Computed values

- ordered Cr3Ga0.5Al0.5 in Pm-3: r2SCAN meta-GGA (remark: without LO-TO splitting) highest zone-center phonon 343 cm⁻¹
- CuZrF6 in P-1: r2SCAN meta-GGA isochoric specific heat at 298 K 0.631 J/(g K)
- La3AgO6 in P2/m: r2SCAN meta-GGA static dielectric constant 19.0
- InTe in R3m, absolute temperature 600 K: r²SCAN+rVV10 median free path (heat carriers) 40 nm, median speed (heat carriers) 1.4 km/s, median lifetime (heat carriers) 26 ps
- beta-GaSe: r²SCAN and r²SCAN+rVV10 electronic permittivity 6.78, ionic permittivity 2.07, refractive index 2.60, birefringence 0.343, reflectance below the gap 0.198, electronic polarisability 7.73 Å³ per formula unit; vs lab value: electronic permittivity = 5.76 (hexagonal, along c); GaSe (hexagonal, P-6m2): size of the birefringence = 0.34 (approximate); GaSe (phase not stated): refractive index = 2.6 (mid-infrared)
- Ga8O5(BO4)(BO3)3 in Cm: r2SCAN meta-GGA (remark: signs depend on the cell's orientation) piezoelectric stress coefficient (e31) 0.00 C/m², piezoelectric stress coefficient (e32) -0.02 C/m², piezoelectric stress coefficient (e33) -0.11 C/m², piezoelectric stress coefficient (e35) 0.24 C/m²
- Zn2Sn2Sb3As in C2, p-type conduction: r²SCAN + SOC (remark: The undoped crystal's own electrons and holes change the coefficient by 10 μV/K or more up to 10¹⁸ per cm³ at 300 K, up to 10¹⁹ at 600 K and up to 10²⁰ at 900 K, and the second set's often at heavier doping and lower temperature too. Those values, of which some even have their sign reversed, hang on the gap, and on giving electrons and holes the same relaxation time. r2SCAN usually makes a gap too narrow. HSE06 gives these bands a gap of 0.35 eV) highest power factor over relaxation time (300 K) 4.3 ×10¹⁰ W/(m K² s), highest power factor over relaxation time (600 K) 17 ×10¹⁰ W/(m K² s), highest power factor over relaxation time (900 K) 34 ×10¹⁰ W/(m K² s)
- CdGaAsS in R3m, absolute temperature 300 K: r2SCAN meta-GGA cubic forces at classical thermal displacements percent of harmonic 18, four phonon percent of heat carrying phonons scattering 15, tunnelling percent of conductivity 0.00
- wurtzite-stannite Cu2ZnGeS4 in Pmn21: HSE06 + SOC undoped conductivity over relaxation time (a, 900 K) 9.6e-05 ×10¹⁸ per Ω m s, undoped conductivity over relaxation time (b, 900 K) 5.2e-05 ×10¹⁸ per Ω m s, undoped conductivity over relaxation time (c, 900 K) 6.5e-05 ×10¹⁸ per Ω m s
- ZrTaC2 in R-3m: r2SCAN meta-GGA plasma energy 6.2 eV, root mean square Fermi speed 0.81 ×10⁶ m/s, coupling weighted logarithmic mean phonon energy 30 meV, coupling weighted root mean square phonon energy 46 meV, lambda times mean square phonon energy 1200 meV², phonon energy below which half of lambda lies 26 meV
- Sr3RuO6 in P1: r2SCAN meta-GGA nearest neighbours (Ru–O) 1.79 Å, nearest neighbours (Sr–O) 2.31 Å
- BaAl(BO3)F2 in P6_3/m, absolute temperature 300 K: r2SCAN meta-GGA lattice thermal conductivity (a) 3.1 W/(m K), lattice thermal conductivity (b) 3.1 W/(m K), lattice thermal conductivity (c) 2.4 W/(m K)
- BaPdS2 in Cmcm, electrons as charge carriers: r²SCAN + SOC (remark: The undoped crystal's own electrons and holes change the coefficient by 10 μV/K or more up to 10¹⁹ per cm³ at 600 K and up to 10²⁰ at 900 K, and the second set's often at heavier doping and lower temperature too. Those values hang on the gap, and on giving electrons and holes the same relaxation time. r2SCAN usually makes a gap too narrow. HSE06 gives these bands a gap of 1.19 eV) Seebeck coefficient at 600 K (doping 1e+18 per cm³) -145 μV/K, Seebeck coefficient at 600 K (doping 1e+19 per cm³) -266 μV/K, Seebeck coefficient at 600 K (doping 1e+20 per cm³) -216 μV/K, Seebeck coefficient at 600 K (doping 1e+21 per cm³) -114 μV/K
- K2MnF4 in I4/mmm: r²SCAN+U (remark: has imaginary modes) most imaginary phonon frequency -24 cm-1, highest phonon frequency 506 cm-1, highest longitudinal phonon frequency at gamma 492 cm-1
- BaV(SO4)2 in R-3, absolute temperature 600 K: r²SCAN+U cubic forces at classical thermal displacements percent of harmonic 18, four phonon percent of heat carrying phonons scattering 19, tunnelling percent of conductivity 24
- Ag3P11 in Cm, p-type conduction: r²SCAN + SOC (remark: The undoped crystal's own electrons and holes change the coefficient by 10 μV/K or more up to 10¹⁸ per cm³ at 900 K, and the second set's often at heavier doping and lower temperature too. Those values hang on the gap, and on giving electrons and holes the same relaxation time. r2SCAN usually makes a gap too narrow. HSE06 gives these bands a gap of 1.44 eV) highest power factor over relaxation time (with a coefficient of at least 100 microvolt per K, 600 K) 6.9 ×10¹⁰ W/(m K² s), highest power factor over relaxation time (with a coefficient of at least 100 microvolt per K, 900 K) 14 ×10¹⁰ W/(m K² s)